Task: estimate the ωB97M-V//PBE0-D3(BJ) result for the gas-phase reaction TeH(OEt) → Te + EtOH (remark: not checked against measurements; spin-orbit coupling is treated only roughly).
Answer: ΔH_rxn at 298 K 38.8 kJ mol⁻¹, Gibbs free energy of reaction at 298 K and 1 bar 5 kJ mol⁻¹, Gibbs free energy of reaction at 500 K and 1 bar -19 kJ mol⁻¹ and Gibbs free energy of reaction at 700 K and 1 bar -42 kJ mol⁻¹

Task: estimate the ωB97M-V//PBE0-D3(BJ) result for the gas-phase reaction ZnCl(NHiPr) → ZnCl(NH2) + propene (remark: not checked against measurements).
Answer: ΔH_rxn at 298 K 63.1 kJ mol⁻¹, Gibbs free energy of reaction at 298 K and 1 bar 12 kJ mol⁻¹, Gibbs free energy of reaction at 500 K and 1 bar -24 kJ mol⁻¹ and Gibbs free energy of reaction at 700 K and 1 bar -60 kJ mol⁻¹

Q: What does CCSD(T)//PBE0-D3(BJ) give for the gas-phase reaction GaI3 + HF → GaFI2 + HI?
A: The ΔH_rxn at 298 K is 50.1 kJ mol⁻¹.

Q: What does PBE0-D3(BJ) give for the gas-phase reaction SnH3Me → SnH2 + CH4 (remark: not checked against measurements)?
A: The ΔH_rxn at 298 K is 59.3 kJ mol⁻¹ and the entropy of reaction, ΔS_rxn (T = 298 K, P = 1 bar) is 132 J/(mol K).

Task: estimate the PW6B95-D3(BJ)//ωB97X-D3(BJ) result for the gas-phase reaction Al(CH3CH(CH3)O)(CH3)2 + cyclo[CH2SiH2CH2SiH2] → Al(CH2SiH2CH2SiH2CH3)(CH3CH(CH3)O)(CH3) (second reactant: a molecular model of a carbosilane ring of two Si; surface modeled: a low-k organosilicate) (remark: not checked against measurements; the new group bends back onto the metal, which a surface may not allow).
Answer: ΔrH(298 K) -113.9 kJ mol⁻¹

Task: estimate the r²SCAN-D4//PBE0-D3(BJ) result for the gas-phase reaction SnEt4 + H2O → SnEt3(OH) + C2H6 (remark: not checked against measurements).
Answer: ΔH_rxn at 298 K -62.3 kJ mol⁻¹

Task: estimate the PBE0-D3(BJ) result for the gas-phase reaction ZnEt2 → ZnHEt + C2H4 (remark: not checked against measurements).
Answer: ΔH_rxn at 298 K 115.1 kJ mol⁻¹ and entropy of reaction, ΔS_rxn (T = 298 K, P = 1 bar) 139 J/(mol K)

Task: estimate the r²SCAN-D4//PBE0-D3(BJ) result for the gas-phase reaction Se(NEtMe)2 → SeH(NEtMe) + MeN=CHMe (remark: not checked against measurements).
Answer: ΔH_rxn at 298 K 32.4 kJ mol⁻¹

Task: estimate the PBE0-D3(BJ) result for the gas-phase reaction CH3C(CH2)NCH2 → CH2CNCH2 + CH3 (remark: not checked against measurements).
Answer: ΔrH(298 K) 346.3 kJ mol⁻¹ and ΔS_reaction (T = 298 K, P = 1 bar) 168 J/(mol K)

Q: What does ωB97M(2)//PBE0-D3(BJ) give for the gas-phase reaction MoO2(Me-amd)2 + H2 → MoO2H(Me-amd) + HMe-amd (Me-amd: N,N'-dimethylacetamidinato) (remark: not checked against measurements)?
A: The ΔH_rxn at 298 K is 80.9 kJ mol⁻¹.

Q: What does r²SCAN-D4//PBE0-D3(BJ) give for the gas-phase reaction Al(C2H5)2Cl → Al(C2H5)2 + Cl (remark: not checked against measurements)?
A: The ΔrH(298 K) is 505.1 kJ mol⁻¹.

Task: estimate the PBE0-D3(BJ)//ωB97X-D3(BJ) result for the gas-phase ligand exchange Pt(CH3)2(cod) + BH3 → PtH(CH3)(cod) + BH2CH3 (cod: 1,5-cyclooctadiene) (remark: not checked against measurements).
Answer: ΔrH(298 K) -54.9 kJ mol⁻¹

Task: estimate the PBE0-D3(BJ)//ωB97X-D3(BJ) result for the gas-phase protolysis Zn(C2H5)2 + HCOOH → Zn(C2H5)(HCOO) + C2H6.
Answer: ΔrH(298 K) -130.7 kJ mol⁻¹

Q: What does CCSD(T)//ωB97X-D3(BJ) give for the gas-phase reaction H2O + SiH(NH2)3 → H2 + Si(OH)(NH2)3 (second reactant: a molecular model of a hydride on nitride; surface modeled: silicon nitride) (remark: not checked against measurements)?
A: The ΔrH(298 K) is -108.1 kJ mol⁻¹.

Q: What does r²SCAN-D4//PBE0-D3(BJ) give for the gas-phase reaction CoCl2(tmeda) + H2 → CoHCl(tmeda) + HCl (tmeda: tetramethylethylenediamine) (remark: not checked against measurements)?
A: The ΔH_rxn at 298 K is 169.4 kJ mol⁻¹.

Task: estimate the CCSD(T)//PBE0-D3(BJ) result for the gas-phase reaction RuCp2 + H2O → RuCp(OH) + CpH (remark: not checked against measurements).
Answer: ΔH_rxn at 298 K 283.3 kJ mol⁻¹

Task: estimate the ωB97M-V//PBE0-D3(BJ) result for the gas-phase reaction Ga(hfac) + H2O → Ga(OH) + Hhfac (hfac: hexafluoroacetylacetonato) (remark: not checked against measurements).
Answer: ΔH_rxn at 298 K 65.5 kJ mol⁻¹, Gibbs free energy of reaction at 298 K and 1 bar 59 kJ mol⁻¹, Gibbs free energy of reaction at 500 K and 1 bar 54 kJ mol⁻¹ and Gibbs free energy of reaction at 700 K and 1 bar 49 kJ mol⁻¹

Q: What does CCSD(T)//PBE0-D3(BJ) give for the gas-phase reaction CH3CH(CH3)NCHCH3 → CH3CHCH3 + CH3CHN (remark: not checked against measurements)?
A: The ΔrH(298 K) is 314.2 kJ mol⁻¹.

Task: estimate the PW6B95-D3(BJ)//ωB97X-D3(BJ) result for the gas-phase oxidative addition CoCl2 + H2 → CoH2Cl2 (remark: the same calculation in ωB97M-V missed its lab check on transition metals' reaction enthalpies; a species has a lower, rearranged form; a species is a high-lying doublet, not what would really form).
Answer: ΔrH(298 K) 200.8 kJ mol⁻¹

Task: estimate the PBE0-D3(BJ)//ωB97X-D3(BJ) result for the gas-phase abstraction reaction of TaCl5 with SiH3 to give TaCl4 and SiH3Cl (remark: the same calculation in ωB97M-V missed its lab check on transition metals' reaction enthalpies; strong spin-orbit coupling is left out).
Answer: ΔrH(298 K) -96.4 kJ mol⁻¹

Q: What does ωB97M-V//ωB97X-D3(BJ) give for the gas-phase reaction BBr3 + HCOOH → BBr2OCHO + HBr?
A: The ΔrH(298 K) is -27.3 kJ mol⁻¹, the reaction Gibbs energy ΔrG at 100 °C and 1 bar is -25.3 kJ mol⁻¹, the reaction Gibbs energy ΔrG at 200 °C and 1 bar is -24.4 kJ mol⁻¹, the reaction Gibbs energy ΔrG at 300 °C and 1 bar is -23.6 kJ mol⁻¹ and the reaction Gibbs energy ΔrG at 400 °C and 1 bar is -22.8 kJ mol⁻¹.

Q: What does ωB97M(2)//PBE0-D3(BJ) give for the gas-phase reaction InMe2(OiPr) + HF → InMeF(OiPr) + CH4 (remark: not checked against measurements)?
A: The ΔH_rxn at 298 K is -96.5 kJ mol⁻¹.

Task: estimate the PW6B95-D3(BJ)//ωB97X-D3(BJ) result for the oxo-transfer reaction MoO2Cl2 + CO → MoOCl2 + CO2 in the gas phase (remark: the same calculation in ωB97M-V missed its lab check on transition metals' reaction enthalpies).
Answer: ΔrH(298 K) 27.7 kJ mol⁻¹

Q: What does r²SCAN-D4//ωB97X-D3(BJ) give for the addition MoOF4(g) + H2(g) → MoH(OH)F4(g) (remark: not checked against measurements)?
A: The ΔrH(298 K) is 127.4 kJ mol⁻¹.